Calculated properties

Task: estimate the DFT (r2SCAN) result for Ti₃MoSi₄C₈ (R3m) (at 3 GPa).
Answer: length of lattice vector a 3.147 Å, c lattice constant 64.41 Å, ρ 4.039 g/cm^3, average nearest-neighbor distance 1.924 Å, shortest Si–neighbor distance in the first coordination shell 1.872 Å and maximum distance from Si to its first-shell neighbors 1.940 Å

Task: estimate the hybrid DFT (HSE06) result for BaLa₅S₈ (I-4).
Answer: K0 72 GPa

Task: estimate the hybrid DFT (HSE06) result for CuAg₂VS₃Se (Cm) (remark: doubtful).
Answer: effective mass of electrons 3.91 mₑ

Task: estimate the hybrid DFT (HSE06) result for MgCdZn2S4 (I-4m2).
Answer: computed minimum direct energy gap 2.000 eV

Q: What does G0W0+BSE give for BeZn3S3Se (Cm)?
A: The n(589 nm) with excitonic effects is 2.469.

Q: What does DFT-PBEsol give for HfZr₂Si₂ (P3m1)?
A: The computed Eg is 0.00 eV.

Task: estimate the DFT (LDA) result for a sheet of Ge2Bi2Te5.
Answer: hole eff. mass (directional harmonic avg.) 0.466 mₑ

Q: What does MACE-MPA-0 (machine-learned potential) give for YZr₂Co₃ (P4/mmm)?
A: The volume per atom is 17.2 Å³/atom.